* AgAuAl$_{2}$O$_{4}$ [P$\bar{6}$m2]: r2SCAN with spin–orbit coupling (remark: The undoped crystal's own electrons and holes change the coefficient by 10 μV/K or more up to 10¹⁸ per cm³ at 600 K and up to 10¹⁹ at 900 K, and the second set's often at heavier doping and lower temperature too. Those values hang on the gap, and on giving electrons and holes the same relaxation time. r2SCAN usually makes a gap too narrow. HSE06 gives these bands a gap of 1.36 eV) undoped conductivity σ along lattice vector a divided by scattering time τ at 300 K 1.6e-05 ×10¹⁸ per Ω m s, conductivity-to-relaxation-time ratio (undoped, c direction, 300 K) 1.7e-05 ×10¹⁸ per Ω m s
* monoclinic At1 Ba1 Ni1 O6 [C2]: r2SCAN+U one-dimensional rms displacement of Ba atoms at 298 K 0.097 angstrom, one-dimensional rms displacement of Ni atoms at 298 K 0.077 angstrom, one-dimensional rms displacement of At atoms at 298 K 0.071 angstrom, one-dimensional rms displacement of O atoms at 298 K 0.101 angstrom
* Ca$_{3}$Mg$_{2}$Pt$_{3}$ [P6$_{3}$/mcm]: r²SCAN asymmetry parameter of the electric field gradient at Pt 0.52
* RhIrPt [P3m1]: r²SCAN principal EFG component V$_{zz}$ at the Pt site 2.69 ×10²¹ V/m², asymmetry parameter of the electric field gradient at Pt 0.00
* KNaFeO$_{3}$ [C2/c]: r²SCAN mean-field transition temperature T$_{MF}$ 297 K, Weiss temperature -308 K, width of the magnon spectrum 39 meV, largest spin-wave velocity 16 km/s
* SrAuSn [C2/m]: r²SCAN magnitude of C$_{Q}$(Au) 219 MHz, highest ν$_{NQR}$(Au) 111 MHz
* SrIrTeO$_{6}$ [P312]: r²SCAN magnitude of C$_{Q}$(Ir) 608 MHz, highest ν$_{NQR}$(Ir) 309 MHz
* BaAgAuSb$_{2}$ [I$\bar{4}$m2], 197Au Mössbauer effect: r2SCAN+rVV10 quadrupole splitting ΔE$_{Q}$ of Au -0.46 mm/s, principal EFG component V$_{zz}$ at the Au site -4.36 ×10²¹ V/m², asymmetry parameter of the electric field gradient at Au 0.00
* Sc$_{5}$AuZn$_{4}$ [P4/mmm]: r²SCAN principal EFG component V$_{zz}$ at the Au site -10.4 ×10²¹ V/m², asymmetry parameter of the electric field gradient at Au 0.00, magnitude of C$_{Q}$(Au) 137 MHz, highest ν$_{NQR}$(Au) 68.5 MHz
* amorphous Sb22Ge8Te70: r2SCAN with HSE06's shift (remark: a learned potential made the glass; this method failed a lab check: Tauc gap, between like materials) calculated Tauc gap energy E$_{T}$ 0.520 eV
* CdO (cadmium monoxide) [Fm$\bar{3}$m], Li substitutional on Cd: HSE06 (remark: further charges may be stable) (+1/−1) defect level above the top of the valence band 0.14 eV, (+1/−1) defect level below the bottom of the conduction band 0.76 eV
* V2Ni3Pd [Pmm2]: r²SCAN A^U 2.8
* P3121 IrGe4(0001) on Cmcm TlI(010): r2SCAN+rVV10 with HSE06 band edges (remark: this method failed a lab check: a barrier's change between two metals on one substrate) E$_{c}$ − E$_{F}$ at the interface 0.83 eV
* Y$_{6}$NiIr [Pmc2$_{1}$]: r²SCAN principal EFG component V$_{zz}$ at the Ir site 27.6 ×10²¹ V/m², asymmetry parameter of the electric field gradient at Ir 0.64, magnitude of C$_{Q}$(Ir) 545 MHz, highest ν$_{NQR}$(Ir) 291 MHz
* KNiGa2(PO4)3·2H2O [C2/c], at 300 K: r2SCAN+U κ$_{L}$ along a in a single 100 nm grain 1.3 W/m-K, lattice thermal conductivity along the b axis within a single 100 nm grain 1.0 W/m-K
* Pb$_{3}$SnTe$_{4}$ [Pm$\bar{3}$m]: HSE06 with spin–orbit coupling intrinsic S at 300 K 6 μV K⁻¹, intrinsic S at 600 K -35 μV K⁻¹, intrinsic S at 900 K -39 μV K⁻¹
* TiO$_{2}$(101) [P4$_{2}$/mnm]/tetragonal La$_{2}$Pd$_{2}$O$_{5}$(110) interface: r2SCAN+rVV10 with HSE06 band edges VBO (TiO$_{2}$ relative to La$_{2}$Pd$_{2}$O$_{5}$) -0.94 eV, CBO (TiO$_{2}$ relative to La$_{2}$Pd$_{2}$O$_{5}$) -0.42 eV
* TbTaO4 [C2/c], Ta_Tb, in the growth that favours it most: r2SCAN with HSE06 band edges (remark: further charges may be stable) formation energy with the Fermi level at midgap -0.92 eV
* ScMnGa$_{4}$ [Pmma]: r²SCAN (ρλ)_max (worst transport axis) 32.4 ×10⁻¹⁶ Ω m²
* MgAlF$_{6}$ [Fm$\bar{3}$m]: r²SCAN volume-normalized absorption cross section of a small nanosphere in water (400–700 nm) 2.4 μm²/μm³, volume-normalized absorption cross section of a small nanosphere in water (700–1350 nm) 12 μm²/μm³
* Hf$_{2}$Ir [Fd$\bar{3}$m]: r²SCAN principal EFG component V$_{zz}$ at the Ir site 27.8 ×10²¹ V/m², asymmetry parameter of the electric field gradient at Ir 0.00, magnitude of C$_{Q}$(Ir) 549 MHz, highest ν$_{NQR}$(Ir) 274 MHz
* CrMo$_{2}$S$_{4}$ [C2/c]: r2SCAN with spin–orbit coupling MAE per unit volume 0.18 MJ/m³, E$_{MAE}$ 0.13 meV per magnetic atom
* In$_{0.25}$Al$_{0.6875}$Ga$_{0.0625}$N/Al$_{x}$Ga$_{1-x}$N (x = 0.125) heterojunction, strained to GaN (0001): HSE06 with spin–orbit coupling (remark: this method failed a lab check: barrier for holes) VBO (In$_{0.25}$Al$_{0.6875}$Ga$_{0.0625}$N relative to Al$_{0.125}$Ga$_{0.875}$N) -0.180 eV
* Sc$_{3}$Fe$_{7}$Al$_{2}$ [R$\bar{3}$m]: r2SCAN with spin–orbit coupling Al orbital moment for magnetization along the a axis -0.003 Bohr magnetons